DFT results

Task: estimate the r2SCAN+rVV10 result for a film of cubic CdS (100) on CaHCl (001).
Answer: work of separation 0.21 J/m², shortest distance across 2.97 Å and interface dipole 0.24 eV

Task: estimate the r2SCAN meta-GGA result for a film of crystalline MoV on amorphous HfSiO4, with 2 O/nm² at the interface (remark: a learned potential made the glass).
Answer: work function of the parted electrode 4.692 eV and unrelaxed work of separation 1.797 J/m²

Q: What does r2SCAN+rVV10 give for a film of TaSb2 (20-1) on rhombohedral Ga2O3 (01-12)?
A: The shortest distance across is 2.06 Å and the interface dipole is 0.26 eV.

Task: estimate the r2SCAN+rVV10 with HSE06 band edges result for the 2D heterostructure PtSeTe/HfS2 (remark: unreliable, as it has next to no gap).
Answer: electron barrier from the lower sheet into the upper 1.012 eV

Q: What does r2SCAN+rVV10 give for a film of AlN (10-10) on δ-NbN (100) (remark: this method missed its lab check)?
A: The static permittivity of the film along the normal is 7.88.

Q: What does r2SCAN+rVV10 with HSE06 band edges give for R-3m PdCoO2(0001) on I-42m Ag2ZnSnS4(103) (remark: this method failed a lab check: a barrier's change between two metals on one substrate)?
A: The electron barrier is 0.40 eV and the hole barrier is 0.93 eV.

Task: estimate the r2SCAN meta-GGA result for a TiPt3/Ge (111) Schottky junction.
Answer: interface energy 0.65 J/m²

Q: What does r2SCAN+rVV10 give for a film of hexagonal Co (0001) on FeNi (101)?
A: The work of separation is 5.05 J/m², the shortest distance across is 2.46 Å and the contact potential is 0.06 eV.

Q: What does r2SCAN+rVV10 give for a film of NdTe (100) on cubic ZnS (110) (remark: this method failed a lab check: work of separation)?
A: The work of separation is 0.60 J/m².

Q: What does r2SCAN+rVV10 give for the Zr-terminated SrZrO3 (101)/Cu3Au (111) interface?
A: The spacing is 2.24 Å.

Q: What does r2SCAN+rVV10 give for a film of Si (110) on AlSb (110)?
A: The work of separation is 1.71 J/m², the shortest distance across is 2.40 Å and the interface dipole is 0.44 eV.

Q: What does r2SCAN+rVV10 with HSE06 band edges give for ScAs (100) on YScO3 (001) (remark: this method failed a lab check: a barrier's change between two metals on one substrate)?
A: The electron barrier is 3.24 eV and the hole barrier is 3.07 eV.